Simulation summary

NiAs-type SnCu (P6₃/mmc) was studied in M06-SX, where its density of states within about 0.2 eV of the Fermi energy equals 0.236 states/eV per atom and its average v_F equals 15.57 10⁵ m/s. tetragonal CaMgAu₂ (P4/mmm) (+1.2% shear, axes [100] and [001]) was studied in DFT (LDA), where its density of states within about 0.2 eV of the Fermi energy equals 0.398 states/eV per atom, its average v_F equals 8.235 10⁵ m/s, its E_strain equals 0.266 meV/atom and its shear stress equals 0.388 GPa. tetragonal MoIr₂Al (P4/mmm) was studied in WC, where its density of states within about 0.2 eV of the Fermi energy equals 0.313 states/eV per atom and its average v_F equals 6.650 10⁵ m/s. cubic Ag₃PSe₄ (P-43m) was studied in DFT (LDA), where its density of states within about 0.2 eV of the Fermi energy equals 0.222 states/eV per atom. Within GFN1-xTB (tight binding), 2H-NbSe₂ ((0001)-plane biaxial strain: +4.5%) is found to have a density of states within about 0.2 eV of the Fermi energy of 1.681 states/eV per atom and a ⟨σ_∥⟩ (tension positive) of 4.106 GPa. hexagonal YZnGa (P6₃mc) (under 8 GPa) was studied in DFT-PBEsol, where its density of states within about 0.2 eV of the Fermi energy equals 0.163 states/eV per atom. Within optB88-vdW, hexagonal HfCuGe (P6₃mc) (in the HfCuSn lattice) is found to have a density of states within about 0.2 eV of the Fermi energy of 0.374 states/eV per atom. TaW3 (P2/m) was studied in optB88-vdW, where its density of states within about 0.2 eV of the Fermi energy equals 0.355 states/eV per atom and its average v_F equals 7.671 10⁵ m/s. Within r2SCAN+SOC, monoclinic Mg₄Pt₃AuGa₂ (C2) ((001)-plane biaxial strain: +2%) is found to have a density of states within about 0.2 eV of the Fermi energy of 0.286 states/eV per atom, an E_strain of 7.679 meV/atom and a ⟨σ_∥⟩ (tension positive) of 3.364 GPa. Within HISS, Ti3MoAl4 (C2/m) is found to have a density of states within about 0.2 eV of the Fermi energy of 0.432 states/eV per atom. monoclinic RhPt₅ (C2/m) was studied in optB88-vdW, where its density of states within about 0.2 eV of the Fermi energy equals 1.943 states/eV per atom. Within DFT-r2SCAN, tetragonal InCuAsO₄ (I-4) (in the AgCuAsO₄ lattice) is found to have a density of states within about 0.2 eV of the Fermi energy of 0.224 states/eV per atom. Within DFT (LDA), cubic La₃YO (Pm-3m) (under 1 GPa) is found to have a density of states within about 0.2 eV of the Fermi energy of 0.754 states/eV per atom. tetragonal Ag₃ZnIn₂ (P4/mmm) (in the Mg₃ZnIn₂ lattice) was studied in optB88-vdW, where its density of states within about 0.2 eV of the Fermi energy equals 0.334 states/eV per atom. Within OFR2, tetragonal Ni₂AuAl (P4/mmm) (remark: doubtful: the average over energy may be far from the value at the Fermi level itself, and can even change the other way) is found to have a density of states within about 0.2 eV of the Fermi energy of 0.401 states/eV per atom. Within N12, tetragonal ZnAgIn (P4/nmm) (in the AuAgIn lattice) is found to have a density of states within about 0.2 eV of the Fermi energy of 0.252 states/eV per atom.